Computed values

When the (111) surface of CuZn [Pm-3m] (16.9 Å slab, relaxed in the 1×1 cell, cut between atomic planes 0.84 Å apart, with Zn outermost on one side and Cu on the other) is calculated with DFT (r2SCAN) (remark: may depend on the slab's thickness), the work function (on the side cut with Zn outermost) is 4.08 eV and the work function (on the side cut with Cu outermost) is 4.22 eV. When La on Hf's site next to a vacancy of O in HfZrO4 [Pc] (an ordered alloy, in its lowest form at each charge) is calculated with hybrid DFT (HSE06) (remark: not checked against measurements), the trap level Et − Ev (0/-) is 4.54 eV, the shift per unit pressure of the (0/-1) defect level measured from the valence band edge, ET − EV is 7 meV/GPa and the pressure derivative of the (0/-1) level depth below the conduction-band minimum is 4 meV/GPa. We ran transition-state theory on HSE06-D3(BJ)//r2SCAN+rVV10 on the etch step (*O)3SiF + HBr(g) → (*O)2SiBrF + *OH (HBr breaking the Si-O back bond) on a-SiO2 with 4.1 surface OH sites per nm² (Si center, neighbors before reaction F (1.58 Å), O (1.60 Å), O (1.61 Å) and O (1.63 Å), scission of the 1.63 Å bond, 1.45 nm² cell) (remark: r2SCAN+rVV10 missed its lab check on barriers; one patch of a glass that a learned potential made; one site of one small amorphous model; the reference surface relaxed to a lower form; the surface is metastable, as it has a lower form) and found that its log10 of the rate of passage through the TS in s⁻¹ per free site from the gas-phase reactant at 1 Torr and 25 °C is -15.9, its log10 of the rate of passage through the TS in s⁻¹ per free site from the gas-phase reactant at 1 Torr and 250 °C is -8.1, its log10 of the rate of passage through the TS in s⁻¹ per free site from the gas-phase reactant at 1 Torr and 600 °C is -3.8, its common logarithm of the rate coefficient in s⁻¹ for crossing the barrier from the adsorbed state at 25 °C is -11.8, its common logarithm of the rate coefficient in s⁻¹ for crossing the barrier from the adsorbed state at 250 °C is -1.8 and its common logarithm of the rate coefficient in s⁻¹ for crossing the barrier from the adsorbed state at 600 °C is 3.5. We ran RPBE//rev-vdW-DF2 on the decomposition of SiHCl3* to SiCl3* + H* over Ni/Si-terminated NiSi(111) in the presence of coadsorbed CO (8.6 nm⁻²) (1.16 nm² of surface per periodic cell) (remark: the surface itself rearranges; the reactant is unbound in this method, so this means little) and found that its activation energy from the adsorbed reactant is 2.89 eV. We ran RPBE on r2SCAN geometries on Ca migration by the vacancy mechanism in TaB2 [P6/mmm] (on Ta's site, paired with a vacancy of Ta) (remark: not checked against measurements; activation energies built on it missed their lab check) and found that its barrier to migration parallel to the (001) plane is 6.19 eV, its upper bound on the barrier to 3D long-range migration, Em is 8.83 eV and its highest transition-state energy among the impurity hops, referenced to the ground-state impurity–vacancy complex is 4.71 eV. We ran DFT (r2SCAN) on the Mg-H pair (Mg_Al–H_i) in theta-Al2O3 [#12] (charge 0, C1 symmetry, local vibrational mode: the 2nd highest of 2, a bend or wag of H across its bond to O) and found that its fraction of the mode's kinetic energy localized on the defect's H atom is 0.93 and its mode kinetic energy fraction on O at 0.99 Å from the defect's H is 0.04. When the water-only wet etch step on an oxidized Ge nitride surface (cluster GeF3-NH2, Ge-N bond hydrolyzed) (pure water, 3 explicit water molecules added, via the associative pathway) is calculated with ωB97M-V/SMD//B3LYP-D4 (remark: this method missed its lab check), the G(TS4) − G(separated reactants) for Ge–O bond formation at 25 °C is -45.7 kJ/mol, the Gibbs free energy of the fourth intermediate (adduct) relative to the separated reactants at 25 °C is -80.1 kJ/mol, the ΔG_rel of the fifth saddle point vs. separated reactants, Ge-N breaking with H transfer, 25 °C is -0.5 kJ/mol and the Gibbs free energy of the product complex relative to the separated reactants at 25 °C is -86.7 kJ/mol. When the reaction Si(OH)3-OAl(OH)2(H2O) + HF + H3O⁺ (aqueous Si–O cleavage, Al silicate cluster model) (3 additional explicit water molecules, 1 M preassociated etchant, associative pathway) is calculated with ωB97M-V/SMD//B3LYP-D4 (remark: this method missed its lab check; includes the metal's uptake of water; the metal may hold too few waters; forms with a further bridge, which can be much lower, were left out), the Gibbs free energy of the product complex relative to the separated reactants at 25 °C is -50.6 kJ/mol. When the C-vacancy pair (C_Si–V_Ge) in zinc-blende Si0.5Ge0.5 (alloy with ordered site occupancy, spin-only moment 1 μ_B at charge state -1, 0 μ_B at charge state -2) is calculated with DFT (r2SCAN) (remark: the same atoms are lower as another defect; such values missed their lab check), the emission bandwidth at 0 K for hole capture by a center of charge -2 is 0.14 eV. When a neutral B atom on Ga's site in H/GaN(000-1) (three out of four top-layer atoms carry H, 1.05 nm² simulation cell) is calculated with ωB97M-V//r2SCAN+rVV10 (remark: r2SCAN+rVV10 missed its lab check), the 6th-to-2nd-layer segregation energy, negative when segregation is favoured is -0.88 eV and the E(layer 4) − E(layer 6) is -0.08 eV. We ran DFT (r2SCAN) on the Al-B pair (Al_Si–B_C) in 4H-SiC (ground-state configuration in each charge state) (remark: not checked against measurements) and found that its minimum eigenvalue of the elastic dipole tensor P(q = -1), electron chemical potential at the VBM (positive for a defect that expands the host) is 5.2 eV, its middle of the three eigenvalues of the elastic dipole P, charge state q = -1, Fermi level pinned at the VBM, P > 0 for expansion is 12.9 eV and its maximum principal elastic dipole, charge -1, EF − E_VBM = 0 (positive for expansion) is 17.3 eV. When the third transition state in the aqueous cleavage of the Si-O bond of Si(CH2CH2CF3)(OH)2-OSiH3 (a cluster model of a low-k film or a silane's monolayer) by HF with H3O⁺ (3 further explicit waters, etchant at 1 mol/L, its parts already together, associative path; at this point: H transfer) is calculated with B3LYP-D4/C-PCM, the Si–O_LG distance (LG: leaving group) is 1.975 Å and the unsigned wavenumber of the imaginary mode is 335 cm-1. We ran optB88-vdW//rev-vdW-DF2 on the reaction W((CH3)3CN)2(N(CH3)2)2(g) → W(s) + 2 CH3C(CH2)CH3(g) + 2 CH3NCH2(g) + 2 H2(g) + N2(g) (remark: this method missed its lab check, putting depositions too far uphill) and found that its ΔE_elec of reaction is 4.50 eV, its Gibbs free energy of reaction at 200 °C and 1 bar partial pressure of each gas is -0.54 eV, its Gibbs free energy of reaction at 300 °C and 1 bar partial pressure of each gas is -1.43 eV and its Gibbs free energy of reaction at 400 °C and 1 bar partial pressure of each gas is -2.32 eV. When the splitting of ScF2(H2O)-OSc(OH)2(H2O) (Sc2O3 model cluster) at the Sc–O bond by H2O2 (its O–O bond remaining unbroken) under aqueous conditions (explicit solvation by 3 further H2O, 1 mol dm⁻³ etchant, mechanism in which the metal first coordinates the new ligand) is calculated with PBE0-D3(BJ)/SMD//B3LYP-D4 (remark: this method missed its lab check; the change with temperature is unreliable; the metal has fewer neighbors than in many solids, so may react far more easily than its film; the metal may hold too few waters; ωB97M-V's barriers on metals are below measured ones; forms with a further bridge, which can be much lower, were left out), the log10(k_Eyring/s⁻¹) per bond at 80 °C with 1 mol/L etchant is 7.2. When a C atom (bonded to 3 H and N; one of 8 alike) of intact adsorbed Hf(NMe2)4 on bixbyite In2O3 exposing an adsorbate-free (111) plane (at a coverage of 0.56/nm²) is calculated with PBEsol ΔSCF on r2SCAN+rVV10 geometries (remark: its lab check passed, but had no case like this), the C 1s BE (vs. E_vac of the adsorbate-free surface, one-point calibration to experiment) is 290.80 eV. We ran HSE06 on r2SCAN geometries on a Ga atom (neighbours O at 1.89, 1.89, 1.92 and 2.00 Å; H at 1.81 Å; nearest metal In at 3.11 Å; 1.81 Å from the defect) at an O vacancy holding one H (charge +1; as H on metal; the missing O was bonded to 3 In and 1 Ga; nearest metals Ga at 2.0 Å, In at 2.1 Å, In at 2.2 Å, In at 2.4 Å and In at 3.6 Å) in amorphous ternary oxide containing indium and gallium in a mole ratio of 3 to 1 (remark: such values missed their lab check; a learned potential made the glass) and found that its ⁷¹Ga quadrupole coupling C_Q (eQV_zz/h) is 17.7 MHz and its quadrupolar asymmetry is 0.51.